## Al3 B1 P3 Sb1 (P3m1), in the unit cell of Ga3BP3Sb
DFT-PBEsol results
average DOS within approximately ±0.2 eV of the Fermi level: 0.159 states/eV per atom